Calculated properties

magnesium rhodium phosphide Mg4Rh7P6 (Im-3m), (100) facet, Rh5P4-terminated, with P beneath by r2SCAN meta-GGA -> work function 5.16 eV